Within PET-MAD-S 1.6 (machine-learned potential), rhombohedral PdBaH$_{6}$ (R$\bar{3}$m, No. 166) (using the SrPdH$_{6}$ cell parameters) is found to have a lowest optical phonon frequency at Γ (imaginary shown as negative) of 137.3 cm-1.

Within MACE-MPA-0 (machine-learned potential), KPN2 (Fd-3m, cubic) is found to have a lowest optical phonon frequency at Γ (imaginary shown as negative) of -199.7 cm-1.

rhombohedral SnTi$_{2}$C (R3m, No. 160) was studied in PET-OMat-S (machine-learned potential), where its lowest optical phonon frequency at Γ (imaginary shown as negative) equals 103.1 cm-1.

Within PET-OMAD-S (machine-learned potential), γ-AlTi (P4/mmm, No. 123) ([001], [110] shear strain component = +1.2%) is found to have a lowest optical phonon frequency at Γ (imaginary shown as negative) of 266.5 cm-1.